r2SCAN+rVV10 and r2SCAN run on magnesium cadmium selenide Mg2Cd3Se5 (I-4m2) finished: maximum thickness-shear electromechanical coupling coefficient k² = 3.2 %, highest transverse thin-film piezoelectric coefficient e_31,f = 0.26 C/m², maximum piezoelectric energy-harvesting figure of merit (FOM) = 0.9 GPa